Within MACE-MPA-0 (machine-learned potential), the Sn_As defect (site 2 of 2) in ordered InAs₀.₇₅Sb₀.₂₅ [I4̄2m] (1 in 12) is found to have a ΔE_sub of 0.69 eV.